DFT results

Task: estimate the r2SCAN ΔSCF on r2SCAN+rVV10 geometries result for a C atom (bonded to 3 H, and to Hf of the surface) of intact adsorbed AlMe3 on fluorinated monoclinic HfO2(-111) surface (18.3 F/nm²) (adsorbed at an areal density of 0.76/nm²) (remark: not checked against measurements; the surface is metastable, as it has a lower form; partly dissociated, with a bond stretched by over 18%; at best metastable, as a reacted form is lower; a bond of the surface opens).
Answer: C 1s BE shift from the vapor-phase AlMe3 value for C with bonds to 3 H and Al 0.69 eV, initial-state C 1s binding-energy shift vs. C bound to 3 H and Al in gas-phase trimethylaluminum 2.30 eV and ΔBE_final(C 1s) vs. gas-phase AlMe3, C with 3 H and Al neighbours -1.61 eV

Q: What does PBEsol ΔSCF on r2SCAN+rVV10 geometries give for a C atom (in C14H18Ru; bonded to 2 C and Ru, and to Ru of the surface) of reacted Ru(EtCp)2 (rearranged) on clean Ru(0001) surface (adsorbed at an areal density of 0.99/nm²) (remark: not checked against measurements; other products may be lower)?
A: The core-level C 1s binding-energy shift (relative to C bonded to H, 2 C and Ru in gaseous Ru(EtCp)2, the higher in binding energy of 2 such, after adding the adsorbate-free surface's work function) is -0.80 eV.